Computed values

## Zn<sub>3</sub>PbLi<sub>2</sub>O<sub>6</sub> (space group #157)
r²SCAN+rVV10 results
shear elastic modulus: 32 GPa
Young's modulus E: 88 GPa

## IrHfLaSrO<sub>6</sub> (space group #7)
DFT-r2SCAN results
shear elastic modulus: 69 GPa
Young's modulus E: 185 GPa

## Zn5Re2N8 (space group I-4m2)
DFT-r2SCAN results
shear elastic modulus: 59 GPa
Young's modulus E: 153 GPa

## Y3BiO7 (space group Cmcm)
DFT-r2SCAN results
shear elastic modulus: 83 GPa
Young's modulus E: 212 GPa

## Au<sub>3</sub>Cu<sub>2</sub>K (space group #191)
r²SCAN+rVV10 results
shear elastic modulus: 37 GPa
Young's modulus E: 99 GPa

## Ga<sub>8</sub>Ac<sub>16</sub>AsN<sub>23</sub> (space group #3)
r²SCAN+rVV10 results
shear elastic modulus: 52 GPa
Young's modulus E: 136 GPa

## W<sub>3</sub>PbLi<sub>2</sub>O<sub>12</sub> (space group #13)
r²SCAN+U results
shear elastic modulus: 45 GPa
Young's modulus E: 118 GPa

## ZrTaGa4 (space group C2/m)
DFT-r2SCAN results
shear elastic modulus: 71 GPa
Young's modulus E: 179 GPa

## LiMg2AlTeSe3 (space group R-3m)
r²SCAN+rVV10 results
shear elastic modulus: 20 GPa
Young's modulus E: 51 GPa

## MoZr<sub>3</sub>N<sub>4</sub> (space group #221)
DFT-r2SCAN results
shear elastic modulus: 144 GPa
Young's modulus E: 365 GPa

## Sn<sub>2</sub>Ca<sub>6</sub>O (space group #225)
DFT-r2SCAN results
shear elastic modulus: 39 GPa
Young's modulus E: 91 GPa

## Sn<sub>3</sub>AuRh (space group #160)
DFT-r2SCAN results
shear elastic modulus: 25 GPa
Young's modulus E: 68 GPa